Within r²SCAN+rVV10, a substitutional Au impurity at the Ge site (AuGe) in alpha-GeTe in #160 is found to have a r_min(Au–Te), charge state q = -1 of 2.78 Å and an off-centre displacement of the Au atom at charge -1 of 0.29 Å.